Calculations on orthorhombic TaAu (Cmmm) with DFT-r2SCAN yield a V/N of 17.3 Å^3/atom.

Calculations on trigonal NaHf₂N₃ (P3̄m1) (+1% biaxial strain parallel to (0001)) with BLYP yield a V/N of 13.4 Å^3/atom.